{"formula": "MgLaMn2Al", "sg": "I-4m2", "xc": "PBEsol", "DOS within ~0.2 eV of E_F [states/eV per atom]": 0.738, "electron spin polarization in an energy window around E_F [%]": -6.68, "isotropic shear modulus μ (Hill approximation) [GPa]": 37.07, "modulus of elasticity (Hill average) [GPa]": 95.85, "C11 [GPa]": 119.1, "C12 [GPa]": 49.71}
{"formula": "PdAlF6", "sg": "C2/m", "xc": "HSE06", "remark": "doubtful: it includes the strain energy of another functional's geometry", "E_f [eV per atom]": -2.3}